Simulation summary

crystal; space group; theory; remark; electron effective mass [mₑ]
rhombohedral AuLuTe2; R-3m; BLYP; -; 0.20
orthorhombic Al2AsSb; Pmm2; LAK; -; 0.31
triclinic As2CdCuHgO8; P1; DFT (r2SCAN); -; 0.34
trigonal Ag2CaS2; P-3m1; DFT-PBEsol; -; 0.15
monoclinic AgAl2LiSeTe3; Cm; DFT-PBEsol; doubtful; 0.17
Fr2CsI3Cl6; C2/m; DFT (r2SCAN); -; 0.96
monoclinic yttrium orthoaluminate (YAlO3); P2_1/m; DFT (LDA); -; 0.47
InBiCl6; P312; r2SCAN+D3(BJ); -; 0.83
monoclinic P2S; P2_1/m; r2SCAN+D3(BJ); -; 0.34
LiSr2AuO4; P4/mmm; r2SCAN+D4; -; 1.02
monoclinic Cs2Mg2SnTe4; C2/m; r2SCAN+SOC; doubtful; 0.45
rhombohedral BeCd2HgS4; R3m; hybrid DFT (HSE06); -; 0.18
monoclinic HgMg3S2SeTe; Cm; PBEsol+D3(BJ); -; 0.16
tetragonal S4TeTl2; I4/m; mBJ; -; 0.50
K2CaCdBi2; P-4m2; r2SCAN+rVV10; -; 0.07
monoclinic Al3InS4Se2; Cm; DFT (r2SCAN); -; 0.36
monoclinic BiLaNa2Te4; P2/m; mTASK; -; 0.32
tetragonal O6TaYZr; P4_2nm; DFT-PBEsol; -; 1.51
KRhSe2; P-3m1; DFT (r2SCAN); -; 0.37
Na2CuPS4; I-42m; mBJ; -; 0.78
Ag3TaS3Se; R3m; DFT-PBEsol; -; 0.46
ScInAl2N4; P2/m; DFT-PBEsol; doubtful; 0.55
Sn6SiS8; F-43m; r2SCAN+rVV10; -; 0.40
monoclinic Al2KNaPo3Te; C2; DFT (r2SCAN); -; 0.31
Cd4STe3; I-42m; PBEsol+D3; -; 0.07
rhombohedral GeHfO3; R3m; DFT (LDA); -; 0.63
orthorhombic Al5As6In; C222; DFT-PBEsol; doubtful; 0.32
cubic Ca6FNPb2; Fm-3m; mBEEF; -; 0.08
orthorhombic CaIn2Te4; Cccm; TASK; -; 0.32
NbOIBr2; C2; DFT (r2SCAN); -; 3.75
tetragonal CdPb4Te5; I4/mmm; hybrid DFT (HSE06); -; 0.17
rhombohedral Cl4FLi5; R-3m; DFT (r2SCAN); -; 0.89